Calculated properties

compound & space group & case & functional & remark & result \\
\hline
interstitial O in loosely packed, low-density amorphous InGaZnO4 (5.53 g/cm³) & - & at a site where it rests at charge 0 as a peroxide ion, with O bonded to Ga at 1.91 Å, Zn at 2.02 Å, and O bonded to Zn at 1.90 Å, In at 2.20 Å, Fermi level at the conduction band minimum, against ½O2 & HISS & a learned potential made the glass; not checked against measurements, and a related check on crystals missed; a single hole may be bound too weakly; one site in one model; includes a lasting rearrangement of the glass; a lower form of another sort isn't counted & formation energy (charge -1) 0.02 eV \\
zincblende InP & F-43m & Ca on the In site (Ca_In), q = -1 & HSE06 & - & on-site force constant of Ca (in any direction) 7.1 eV/Å² \\